DFT results

* HfNi2N (P21/c): r²SCAN (remark: the magnetic order is undecided) largest atomic magnetic moment 0.81 Bohr magnetons, saturation magnetic polarisation J_s 0.26 T, spin polarization ratio at the Fermi energy (absolute value) 59 %, min(E_non-FM) − E_FM 0.0 meV per magnetic atom
* Pd3Ge (I4/mmm): r²SCAN E_form -0.31 eV per atom
* WNiCu2 (Pmm2): r²SCAN calculated density 12.40 g cm⁻³, energy above the convex hull of competing phases 50 meV/atom, cohesive energy per atom 5.08 eV per atom, electronic DOS g(E_F) 0.45 per eV per atom
* SrNb2O5 (P2/m): r²SCAN net magnetization 0.00 μB per atom
* BiRu2O7 (I212121): r²SCAN calculated density 6.58 g cm⁻³, energy above the convex hull of competing phases 94 meV/atom, cohesive energy per atom 4.46 eV per atom, electronic DOS g(E_F) 0.17 per eV per atom
* lithium iron arsenide (LiFeAs) (P4/nmm), (001) slab: r²SCAN surface formation energy 0.37 J/m^2
* Mn2Au2Te (C2/m): r2SCAN+rVV10 calculated density 9.49 g cm⁻³, energy above the convex hull of competing phases 169 meV/atom, cohesive energy per atom 3.65 eV per atom, electronic DOS g(E_F) 0.19 per eV per atom
* Ti2TaC3 (Pnma): r²SCAN V/N 10.5 A^3/atom